DFT results

ZrFeNi<sub>4</sub> [F-43m] by PBEsol → E<sub>form</sub> -0.27 eV atom⁻¹